{"compound": "tetragonal Ga2GeSe", "space_group": "I-42d", "system": "evaluated at temperature T = 300 K", "method": "r²SCAN", "median phonon mean free path for heat conduction [nm]": 87, "median heat-carrier speed [km s⁻¹]": 2.2, "median phonon scattering time for heat-carrying modes [ps]": 38}
{"compound": "monoclinic La2SiO5", "space_group": "C2/c", "system": "electrons in the conduction band", "method": "r2SCAN + spin-orbit coupling", "S (300 K, doping 1e+18 cm⁻³) [μV/K]": -467, "S (300 K, doping 1e+19 cm⁻³) [μV/K]": -273, "S (300 K, doping 1e+20 cm⁻³) [μV/K]": -108, "S (300 K, doping 1e+21 cm⁻³) [μV/K]": 2}
{"compound": "rhombohedral Cr4SnSe8", "space_group": "R-3m", "system": "evaluated at temperature T = 300 K", "method": "r²SCAN", "remark": "metallic, and in good metals electrons carry most of the heat; the lattice part leaves out scattering by electrons, so may be too high", "lattice thermal conductivity (κl) along [100] [W/(m·K)]": 2.9, "lattice thermal conductivity along [010] [W/(m·K)]": 2.9, "lattice thermal conductivity κl in the c direction [W/(m·K)]": 0.92}
{"compound": "SrPdWO6", "space_group": "P312", "method": "r²SCAN", "max. phonon frequency [cm^-1]": 777, "⟨ωph⟩ [cm^-1]": 362, "Debye temperature from the first moment of the phonon density of states [K]": 695, "width of the largest phonon bandgap [cm^-1]": 136, "energy of zero-point lattice vibrations [meV/atom]": 67.3, "cV(298 K) [J/(g K)]": 0.357}
{"compound": "monoclinic Ag2CdSiSe2S2", "space_group": "C2", "method": "r2SCAN + spin-orbit coupling", "remark": "The undoped crystal's own electrons and holes change the coefficient by 10 μV/K or more up to 10¹⁸ per cm³ at 900 K, and the second set's often at heavier doping and lower temperature too. Those values hang on the gap, and on giving electrons and holes the same relaxation time. r2SCAN usually makes a gap too narrow. HSE06 gives these bands a gap of 1.70 eV", "ratio of electrical conductivity to relaxation time at 600 K without doping [×10¹⁸ per Ω m s]": 0.00016, "ratio of electrical conductivity to relaxation time at 900 K without doping [×10¹⁸ per Ω m s]": 0.0097}
{"compound": "monoclinic AgAlP2Se6", "space_group": "C2", "method": "r2SCAN and r2SCAN+rVV10", "static dielectric constant": 11.3}
{"compound": "CaMoF6", "space_group": "R-3", "method": "r2SCAN+U", "cV(298 K) [J/(g K)]": 0.684}
{"compound": "Ag2HgSiSe2S2", "space_group": "Fmm2", "system": "holes", "method": "HSE06 + spin-orbit coupling", "S (900 K, doping 1e+18 cm⁻³) [μV/K]": 669, "S (900 K, doping 1e+19 cm⁻³) [μV/K]": 493, "S (900 K, doping 1e+20 cm⁻³) [μV/K]": 299, "S (900 K, doping 1e+21 cm⁻³) [μV/K]": 130}
{"compound": "hexagonal SrCuBi", "space_group": "P63/mmc", "method": "r2SCAN+rVV10", "remark": "may be too low, without LO-TO splitting", "max. phonon frequency [cm^-1]": 170}
{"compound": "orthorhombic TbAsSe", "space_group": "Pnma", "method": "r²SCAN", "r.m.s. amplitude of vibration of terbium parallel to the a axis at 298 K [Å]": 0.083, "rms displacement of Tb along the b axis at 298 K [Å]": 0.071, "rms displacement of Tb along c at 298 K [Å]": 0.072, "r.m.s. amplitude of vibration of arsenic parallel to the a axis at 298 K [Å]": 0.085, "rms displacement of As along the b axis at 298 K [Å]": 0.084, "rms displacement of As along c at 298 K [Å]": 0.082}
{"compound": "orthorhombic BaTb2ZnO5", "space_group": "Pnma", "method": "r²SCAN", "max. phonon frequency [cm^-1]": 611, "⟨ωph⟩ [cm^-1]": 273, "Debye temperature from the first moment of the phonon density of states [K]": 523, "width of the largest phonon bandgap [cm^-1]": 0, "energy of zero-point lattice vibrations [meV/atom]": 50.7, "cV(298 K) [J/(g K)]": 0.316}
{"compound": "orthorhombic LaSb3O9", "space_group": "Cmcm", "system": "evaluated at temperature T = 600 K", "method": "r²SCAN", "lattice thermal conductivity (kL) [W/(m·K)]": 3.6, "lattice thermal conductivity without isotope scattering [W/(m·K)]": 3.6, "κL at 100 nm grain size [W/(m·K)]": 2.9, "lattice thermal diffusivity (D_lat) [mm²/s]": 1.3, "constant-volume heat capacity [MJ/(m³ K)]": 2.86, "heat-capacity-weighted anharmonic linewidth (% of frequency)": 2.8}
{"compound": "triclinic Sr4PdTi3O12", "space_group": "P-1", "method": "r²SCAN", "Froehlich coupling parameter of the electron polaron": 1.46, "binding energy of the electron polaron [meV]": 110, "m*_pol (electron) [m₀]": 0.54, "⟨ħω_LO⟩ [meV]": 74}
{"compound": "monoclinic KBPO4F", "space_group": "Cc", "method": "r²SCAN", "convex hull distance ΔE_hull [meV/atom]": 0.0, "crystal binding energy relative to isolated atoms [eV atom⁻¹]": 5.50, "density ρ [g/cc]": 2.64}
{"compound": "trigonal BaCa2As2", "space_group": "P-3m1", "system": "evaluated at temperature T = 600 K", "method": "r2SCAN+rVV10", "lattice thermal conductivity κL of an individual 100 nm crystallite along the a axis [W/(m·K)]": 1.4, "phonon thermal conductivity in the b direction inside one 100 nm grain [W/(m·K)]": 1.4, "lattice thermal conductivity κL of an individual 100 nm crystallite along the c axis [W/(m·K)]": 1.0}
{"compound": "hexagonal Sc2O2Se", "space_group": "P63/mmc", "system": "electrons in the conduction band", "method": "r2SCAN + spin-orbit coupling", "S (900 K, doping 1e+18 cm⁻³) [μV/K]": -667, "S (900 K, doping 1e+19 cm⁻³) [μV/K]": -470, "S (900 K, doping 1e+20 cm⁻³) [μV/K]": -276, "S (900 K, doping 1e+21 cm⁻³) [μV/K]": -107}